Simulation summary

## amorphous SiO2 with 4.1 OH per nm², reaction O-H* + HfCl4 → O-HfCl3* + HCl at a full inhibitor layer of butyl(dimethylamino)dimethylsilane (bound by SiMe2(nBu)(NMe2) + H* → SiC6H15* + C2H7N; 2.1 per nm²), less one molecule per cell,, 1.45 nm² cell
rev-vdW-DF2//r2SCAN+rVV10 results
remark: not checked against measurements; one patch of a glass that a learned potential made; the slab has a lower form
transition-state energy relative to the separated reactants: -0.23 eV
activation barrier from the adsorbed state: 0.53 eV
shift of the transition-state energy by the inhibitor, inhibited less uninhibited surface, each at its best site: 0.23 eV
final-state energy with products adsorbed, relative to reactants at infinite separation: -0.57 eV
overall energy change of reaction from isolated reactants to isolated products: -0.29 eV